Computed values

formula & symmetry & system & functional & remark & result \\
\hline
V4C3 & R-3m & (10-11) surface, 12.5 Å film & DFT-HSE06 & - & DOS within ~0.2 eV of E$_F$ 0.356 states/eV per atom \\
LaPtCu$_4$ & F$\bar{4}$3m, no. 216 & neutral point defect $\mathrm{V_{Pt}}$, 24-atom cell, from the pure elements & DFT-HSE06 & doubtful: it includes the strain energy of another functional's geometry & formation energy E$_f$ 2.2 eV \\
Hf$_4$O & Fdd2, no. 43 & (010) surface plane, 13.9 Å film & DFT-HSE06 & doubtful: it includes the strain energy of another functional's geometry & surface energy per unit area 2.7 J/m2 \\
Ge$_6$SSe$_4$Te & P3m1, no. 156 & neutral point defect $\mathrm{Se_{Ge}}$ (site 6 of 6), 48-atom cell, from the pure elements & DFT-r2SCAN & - & formation energy E$_f$ 1.8 eV \\
Y$_3$PS$_2$ & P$\bar{3}$m1, no. 164 & neutral point defect $\mathrm{S_{P}}$, 24-atom cell, from the pure elements & MS-B86bl & doubtful: it includes the strain energy of another functional's geometry & formation energy E$_f$ -0.4 eV \\
Ag$_2$CdSnTeS$_2$Se & Cm, no. 8 & - & DFT-PBEsol & - & heat of formation -0.3 eV per atom \\
Pd$_8$Si$_2$P & P$\bar{1}$, no. 2 & neutral point defect $\mathrm{C_{i}}$, 33-atom cell & DFT-r2SCAN & - & displacement d$_{max}$ of the most displaced host atom 0.540 Å \\
CaYSn$_2$ & P4/mmm, no. 123 & - & PET-MAD-S 1.6 (machine-learned potential) & - & Hill shear modulus 23.00 GPa; E$_{Hill}$ 59.48 GPa; elastic constant C$_{11}$ 75.72 GPa; elastic constant C$_{12}$ 26.20 GPa; elastic constant C$_{13}$ 33.43 GPa; elastic constant C$_{33}$ 98.46 GPa \\
WMo$_2$Se$_6$ & - & neutral point defect $\mathrm{V_{Mo}}$ (site 1 of 2) in a sheet, 27-atom cell, from the pure elements & LAK & doubtful: it includes the strain energy of another functional's geometry & formation energy E$_f$ 6.1 eV \\
La$_3$Ni$_2$N$_3$P$_2$ & I4/mmm, no. 139 & - & r2SCAN+rVV10 & - & DOS within ~0.4 eV of E$_F$ 0.304 states/eV per atom \\
stannite CuZn$_2$InS$_4$ & I$\bar{4}$2m, no. 121 & - & DFT (LDA) & - & calculated band gap 0.7 eV \\
NaSnF$_2$Cl & P2$_1$/m, no. 11 & (010) surface plane, 9.9 Å film & DFT-PBEsol & - & electron affinity 2.0 eV \\
CdInPSe & R3m, no. 160 & (11$\bar{2}$0) surface plane, 10.5 Å film & DFT (LDA) & doubtful: it includes the strain energy of another functional's geometry & surface energy per unit area 0.6 J/m2 \\
Sc$_4$ZrO & P$\bar{1}$, no. 2 & neutral point defect $\mathrm{He_{i}}$, 36-atom cell, from the pure elements & DFT-r2SCAN & - & formation energy E$_f$ 2.0 eV \\
ZrTiSn$_2$S$_4$Se$_4$ & P$\bar{1}$, no. 2 & - & r2SCAN+D3(BJ) & - & heat of formation -1.0 eV per atom \\
MnAu4Al2 & I4/mmm & neutral Al vacancy, 28-atom cell & PBEsol+DMFT & - & largest paramagnetic-state d-shell local moment at long times 3.533 Bohr magnetons; max. instantaneous d moment 3.670 Bohr magnetons \\